Calculated properties

formula, case, theory, remark, result
reaction tmm* + O* → CH2C(CH)CH2* + OH* on Ru(10-11), tmm: trimethylenemethane, RPBE//rev-vdW-DF2, not checked against measurements, reaction energy at infinite separation of the adsorbed species 0.55 eV
OH-terminated amorphous TiO2 (4.1 OH nm⁻²), "reaction O-H* + Ru(EtCp)2 → O-Ru(EtCp)* + EtCpH (Ru(EtCp)2 = bis(ethylcyclopentadienyl)ruthenium) at a full inhibitor layer of ethanol (bound by EtOH + OH* → C2H5O* + H2O; 4.1 per nm²), less one molecule per cell,, 1.46 nm² cell", r2SCAN+rVV10, not checked against measurements; one patch of a glass that a learned potential made, "ΔE, separated reactants → adsorbed products 0.59 eV"
breakdown of CHCHCCCHCHC already adsorbed on iridium (211) into CCHCHC* and CHCHC*, -, rev-vdW-DF2, not checked against measurements, reaction energy at infinite separation of the adsorbed species -0.76 eV
dissociation of adsorbed SiHCl into adsorbed SiCl and H on Mo(321), -, r2SCAN+rVV10//rev-vdW-DF2, not checked against measurements, reaction energy at infinite separation of the adsorbed species -0.54 eV
otherwise clean Si0.5Ge0.5(001)-(2×1) coherently strained to Si (−2.0% strain), "reaction SiHCl2* → SiCl2* + H* (decomposition of an adsorbed fragment; the group's H moves to a surface Si atom that is three or more bonds from its site, and its Si atom bonds to a surface Ge atom that is two bonds from its site) at the two atoms of one dimer (Si-SiHCl2 and Si-H), 2.36 nm² cell", HSE06-D3(BJ)//r2SCAN+rVV10, not checked against measurements; one random arrangement of the alloy; the reference surface relaxed to a lower form, reaction energy -0.43 eV
the reaction CH3NCH2* → CH3NCH* + H* on W(110), -, RPBE//rev-vdW-DF2, not checked against measurements, reaction energy at infinite separation of the adsorbed species -0.67 eV
"methylated a-SiO2 representing SiOCH, with surface densities of 2.8 nm⁻² for Si-CH3 and 1.4 nm⁻² for OH", "reaction BuSH → SBu* + H* (by S-H scission, opening one of the surface's Si-O bonds; BuSH = butanethiol), 1.45 nm² cell", r2SCAN+rVV10, not checked against measurements; one patch of a glass that a learned potential made; the slab may have a lower form, "ΔE, separated reactants → adsorbed products -0.40 eV"
elementary step SiF3N(CH3)2* → SiF2N(CH3)2* + F* on the Si-terminated (011) surface of PtSi (axes b < a < c), -, rev-vdW-DF2, not checked against measurements, reaction energy at infinite separation of the adsorbed species -1.17 eV
Cu(111) (clean surface), "reaction Hf(NMe2)4 → C8H23HfN4* + H* (by C-H scission; Hf(NMe2)4 = tetrakis(dimethylamido)hafnium) at a full inhibitor layer of 3-hexyne (bound by hexyne → C6H9* + ½ H2; 2.7 per nm²), less one molecule per cell,, 1.48 nm² cell", rev-vdW-DF2//r2SCAN+rVV10, "not checked against measurements; the inhibitors move aside, over an unknown barrier", "ΔE, separated reactants → adsorbed products 0.14 eV"
pristine TiN(100), "reaction Mo(NtBu)2(NMe2)2 → Mo(NtBu)2(NMe2)* + NMe2* (Mo(NtBu)2(NMe2)2 = bis(tert-butylimido)bis(dimethylamido)molybdenum) at a full inhibitor layer of aniline (bound by aniline → C6H6N* + ½ H2; 4.5 per nm²), less one molecule per cell,, 1.78 nm² cell", optB88-vdW//r2SCAN+rVV10, "not checked against measurements; other bonds change too; the inhibitors move aside, over an unknown barrier", "ΔE, separated reactants → adsorbed products 0.20 eV"
a-Si3N4 with 4.3 NH2/nm² and 4.3 NH/nm², "reaction N-H* + RuCpEt(CO)2 → N-Ru(C5H5)(CO)2* + C2H6 (RuCpEt(CO)2 = dicarbonyl(cyclopentadienyl)(ethyl)ruthenium), 1.16 nm² cell", rev-vdW-DF2//r2SCAN+rVV10, not checked against measurements; its edge-sharing tetrahedra may be unusually reactive; one patch of a glass that a learned potential made; the slab has a lower form, "ΔE, separated reactants → adsorbed products 0.64 eV; ΔE_rxn (separated reactants → separated products) 0.92 eV; reaction energy between isolated reactants and isolated products, surface annealed 0.59 eV; energy required to desorb the gaseous product 0.29 eV"
amorphous Al2O3 with 7.2 OH per nm², "reaction O-[C4H12NSi]* + MoCp2H2 → O-MoH(C5H5)2* + [C4H12NSi]H (MoCp2H2 = bis(cyclopentadienyl)dihydridomolybdenum) at a full inhibitor layer of bis(dimethylamino)dimethylsilane (bound by SiMe2(NMe2)2 + H* → SiC4H12N* + C2H7N; 1.8 per nm²), 1.11 nm² cell", r2SCAN+rVV10, not checked against measurements; one patch of a glass that a learned potential made; the separated products may be too high; the slab has a lower form, ΔE_rxn (separated reactants → separated products) 2.07 eV
"breakup of surface-bound CH3CH2CH2 into surface-bound CH3CHCH2 and H fragments on (021)-oriented, Si-terminated C49 TiSi2 (crystal axes chosen so that a < c < b)", -, r2SCAN+rVV10//rev-vdW-DF2, not checked against measurements, reaction energy at infinite separation of the adsorbed species 0.28 eV
reaction RhO(cod)* → RhO* + cod* on Rh(111), "cod: 1,5-cyclooctadiene", r2SCAN+rVV10//rev-vdW-DF2, this method puts whole depositions too far uphill; the slab's lower magnetic state isn't used, reaction energy at infinite separation of the adsorbed species 0.95 eV
reaction Ni(tmeda)Cl2* → Ni(CH3N(CH2)CH2CH2N(CH3)CH3)Cl2* + H* on Al/Ni-terminated NiAl(110), tmeda: tetramethylethylenediamine, optB88-vdW//rev-vdW-DF2, this method puts whole depositions too far uphill, reaction energy at infinite separation of the adsorbed species -0.12 eV
CCCCC* dissociation into CCCC* and C* on the Al/Sc-terminated Al3Sc(111) surface, -, RPBE//rev-vdW-DF2, not checked against measurements; an adsorbed atom has sunk below the surface, reaction energy at infinite separation of the adsorbed species 0.14 eV